Calculated properties

Formula & Space group & Functional & Volume per atom [Å³/atom] \\
\hline
intermetallic CaLa$_{31}$ & Pm$\bar{3}$m & DFT (r2SCAN) & 38.5 \\
K$_2$ZnAlF$_7$ (potassium zinc aluminum fluoride) & Imma & DFT (r2SCAN) & 13.5 \\
Sc2(CN2)3 & R-3c & r2SCAN+rVV10 & 13.3 \\
Ca$_2$PO$_3$N & Pnma & DFT (r2SCAN) & 12.3 \\